Calculations on Si on Al's site next to a vacancy of N in wurtzite AlN (P63mc) (charge -3, spin 1/2, about Cs symmetry) with DD-PBE0 on HSE06 geometries yield a summed spin population Σρ(Al) of 0.26 electrons, a summed spin population Σρ(N) of 0.34 electrons and a summed spin population Σρ(Si) of 0.40 electrons.